1. BaPbOsO6 (P312), neutral H_i center, relative to the pure elements, supercell of 27 atoms: DFT-LDA (remark: doubtful: it includes the strain energy of another functional's geometry) energy of formation -1.3 eV